First-principles data

[r²SCAN+rVV10] rubidium neptunium chloride (Rb3NpCl7) (Cm): distance to the convex hull = 61 meV atom⁻¹, cohesive energy of the solid = 3.77 eV per atom, mass per unit volume = 3.39 g cm⁻³, formation enthalpy with spin-orbit coupling = -2.263 eV per atom
[r²SCAN] Sc-Nb-Pt compound ScNb2Pt9 (P4/mmm): volume-normalised absorption cross-section of a small spherical particle in water over 400–700 nm = 6.5 μm²/μm³, volume-normalised absorption cross-section of a small spherical particle in water over 700–1350 nm = 2.7 μm²/μm³
[r²SCAN] La3NiFeS7 (P63): mean Ni spin magnetic moment including the spin polarization it induces = 1.88 μ_B, mean Fe spin magnetic moment including the spin polarization it induces = 4.9 μ_B
[r²SCAN shifted to the HSE06 gap] Y3Ga5SnO14 (P321): lowest photon energy with direct absorption coefficient α_dir ≥ 1 μm⁻¹ = 5.11 eV, theoretical E_onset − Eg = 0.03 eV, lowest photon energy with direct absorption coefficient α_dir ≥ 10 μm⁻¹ = 5.94 eV, 589 nm absorption coefficient due to k-conserving transitions = 0.00 per μm, ideal solar cell efficiency η (thickness L = 0.5 μm, direct absorption) = 0.0 %
[r²SCAN] Lu2C3N6 (R-3c): electron effective mass in the ab plane = 3.3 m0, conduction-band effective mass along c = 1.2 m0
[r²SCAN] MgIn14Sn (Amm2): ħω_p = 6.71 eV, √⟨v_F²⟩ = 10.6 ×10⁵ m/s, resistivity–mean free path product (ρλ) = 12.4 ×10⁻¹⁶ Ω m², ωp,min = 6.56 eV, max. plasma freq. = 6.87 eV, product of resistivity and electron mean free path along the most favourable axis = 12.2 ×10⁻¹⁶ Ω m²
[r²SCAN] Sr2Pt (Pnnm): avg. Bader vol. (Sr) = 28.1 Å^3, avg. Bader vol. (Pt) = 57.0 Å^3
[r²SCAN] U3Si2C2 (I4/mmm): carbon 2p occupation number per atom = 3.0, occupied C 2p band center relative to the Fermi level = -3.09 eV
[r²SCAN] W3RuIr2 (P4/mmm): real permittivity ε′ at 633 nm = 3.4, dielectric loss factor ε″ at 633 nm wavelength = 27
[r²SCAN+SOC] PbIBr (Pnma): hole-band spin splitting = 0.00 meV, valence-band spin-splitting coefficient α = 0.00 eV Å, SOC-induced conduction-band spin splitting = 0.00 meV, spin-splitting parameter α of the conduction band = 0.00 eV Å
[HSE06] sodium manganese chromium oxide (Na2Mn2CrO6) (C2): theoretical minimum direct band gap = 3.06 eV
[r²SCAN] Sr2Ir3Sn (R-3m): volume = 20 A^3/atom